DFT results

According to r²SCAN, a (100) slab of WInO4 (space group P2/c, no. 13) (remark: perhaps lowered by a distortion) has a surface formation energy of 0.19 J m⁻².
According to r2SCAN+rVV10, the (111) surface of L12 ZrAl3 (space group Pm-3m) has a surface formation energy of 1.27 J m⁻².
At the r²SCAN level, a (150) slab of AlZn2O2N (space group Cmc21, no. 36) shows a surface formation energy of 1.57 J m⁻².
At the GGA-PBEsol level, a (010) slab of Mg7Bi16TlO48 (space group Fmmm, no. 69) shows a surface formation energy of 0.87 J m⁻².
According to r²SCAN, a (100) slab of double perovskite YBa2SbO6 has a surface formation energy of 1.17 J m⁻².
According to r²SCAN, a (210) slab of PdMgSr (space group Pnma, no. 62) has a surface formation energy of 0.71 J m⁻².
At the r2SCAN+rVV10 level, a (201) slab of BiBaCs (space group Pnma, no. 62) shows a surface formation energy of 0.40 J m⁻².
At the r2SCAN+rVV10 level, the (11-23) surface of LuScO2 (space group R-3m) shows a surface formation energy of 1.43 J m⁻².
At the r2SCAN+rVV10 level, the (10-10) surface of BaIn2P2 (space group P63/mmc) shows a surface formation energy of 0.75 J m⁻².
At the r²SCAN level, the (001) surface of MgTaRh2 (space group P4/mmm) shows a surface formation energy of 1.48 J m⁻².
At the GGA-PBEsol level, a (110) slab of Nb2Ta3Ti (space group Cmmm, no. 65) shows a surface formation energy of 2.43 J m⁻².
At the r2SCAN+U+rVV10 level, the (1-11) surface of Cu5O2(PO4)2 (space group P-1) shows a surface formation energy of 1.01 J m⁻².
At the r2SCAN+rVV10 level, a (211) slab of In2TeS2 (space group I41md, no. 109) (remark: may be polar) shows a surface formation energy of 0.60 J m⁻².
At the r²SCAN level, a (001) slab of MoTi5Mg4O16 (space group P1, no. 1) (remark: may be polar) shows a surface formation energy of 0.92 J m⁻².
According to r2SCAN+rVV10, a (211) slab of cubic perovskite TiPbO3 has a surface formation energy of 1.13 J m⁻².
According to r²SCAN, a (10-10) slab of PtLuP (space group P-6m2, no. 187) has a surface formation energy of 1.63 J m⁻².
At the r2SCAN+rVV10 level, a (331) slab of full-Heusler BiAuSr2 shows a surface formation energy of 0.67 J m⁻².
At the r²SCAN level, a (0001) slab of AlGa2Zr2C4 (space group P63/mmc, no. 194) shows a surface formation energy of 1.02 J m⁻².
At the GGA-PBEsol level, a (111) slab of Cr3Si-type OsNb3 shows a surface formation energy of 3.01 J m⁻².
At the r²SCAN level, a (11-21) slab of InPtLa (space group P-62m, no. 189) (a different cut) shows a surface formation energy of 1.06 J m⁻².
According to r2SCAN+rVV10, the (31-1) surface of Ag3Sn4Se8 (space group C2/m) has a surface formation energy of 0.50 J m⁻².
At the r²SCAN level, the (110) surface of Zn4B6O13 (space group I-43m) shows a surface formation energy of 1.28 J m⁻².
At the r²SCAN level, a (0001) slab of YLi4As2 (space group R-3m, no. 166) shows a surface formation energy of 0.54 J m⁻².
At the r²SCAN level, a (01-1) slab of Al2Sr3O6 (space group P1, no. 1) (remark: perhaps lowered by a distortion) shows a surface formation energy of 1.17 J m⁻².